Calculated properties

gas-phase reaction Nb(NtBu)(NEt2)3 + H2O → Nb(NtBu)(NEt2)2(OH) + HNEt2 by PBE0-D3(BJ) (remark: not checked against measurements; the reactants first form a complex; the barrier from the reactants' complex may be much higher) => apparent enthalpy barrier of the single step at 298 K, relative to infinitely separated reactants -8.6 kJ/mol, entropy change from separated reactants to the transition state of one step (298 K, 1 bar) -179 J/(mol K)